compound  symmetry  system  functional  remark  incompressibility [GPa]  experiment
Ba6Au3Sb2As  C2/m  C2/m order  DFT (PBEsol)  -  38  -
WRu4 intermetallic  #87  -  DFT (PBEsol)  -  336  -
La3Tl4Sn2 intermetallic  #12  -  PET-OMat-S (machine-learned potential)  -  47  -
Mo3Te4 (molybdenum telluride)  #148  -  DFT (PBEsol)  -  43  -
Sc4Pt2PdNi intermetallic  #166  -  PET-OMat-S (machine-learned potential)  -  122  -
Al2SeS  #8  -  HSE06+D3  -  19  -
In6AlGaAs8 (indium aluminum gallium arsenide)  #38  -  MACE-MPA-0 (machine-learned potential)  -  56  -
HfZr3Pb2As2  P-3m1  P-3m1 order with 17% unlike pairs  PET-OMat-S (machine-learned potential)  -  92  -
Ca2MgSO6  #225  -  DFT (PBEsol)  -  161  -
BaWAs3 (barium tungsten arsenide)  #12  -  PET-OMat-S (machine-learned potential)  -  35  -
B6PN3Sb2  #156  -  PET-OMat-S (machine-learned potential)  -  126  -
Zn3AsCl3  #6  -  PET-OMAD-S (machine-learned potential)  -  28  -
TiNbSb  I4mm  -  vdW-DF-cx  -  148  -
Cr4Mn3Ru intermetallic  #47  -  MACE-MPA-0 (machine-learned potential)  -  98  -
MgAg6Al  P4/mmm  -  GAM  -  76  -
Mg5HgS4Se2  #156  -  SevenNet-0 (machine-learned potential)  -  48  -
BaGa2O4  Pnma  -  SevenNet-0 (machine-learned potential)  -  107  -
Ta6TiRu intermetallic  #139  -  PET-MAD-S 1.6 (machine-learned potential)  -  154  -
Fe2Pt3Ni2 intermetallic  #8  -  PET-OMat-S (machine-learned potential)  -  118  -
CaIn2Bi2  P63/mmc  -  MACE-MPA-0 (machine-learned potential)  -  30  -
Co3Rh3Pt2 intermetallic  #25  -  MACE-MPA-0 (machine-learned potential)  -  232  -
HfAu4Zn intermetallic  #216  on the lattice of HfCu4Zn  DFT (PBEsol)  -  638  -
BaAt2  P-3m1  -  HSE06+D3  -  8  -
Ir2Ta intermetallic  #62  -  DFT (PBEsol)  -  325  -
Ir4SiGe  Pmn21  on the lattice of Co4SiGe  SevenNet-0 (machine-learned potential)  -  571  -
NbCr3CN3  #156  -  PET-OMat-S (machine-learned potential)  -  276  -
In2BiSb (indium bismuth antimonide)  #115  -  DFT (r2SCAN)  -  40  -
cubic KTaO3  -  started as Pm-3m  SevenNet-0+D3(BJ) (machine-learned potential)  -  191  bulk modulus = 230 GPa
Ru4NiAl5 intermetallic  #12  -  DFT (PBEsol)  -  210  -
Pt3CuAl3  R3m  -  EAM (force field)  doubtful: it relaxed to a cell whose proportions differ from the given one's by over 8%  146  -
MgLa2SiO6  #148  -  SevenNet-0 (machine-learned potential)  -  172  -
Zr2FeNi9 intermetallic  #123  -  EAM (force field)  -  142  -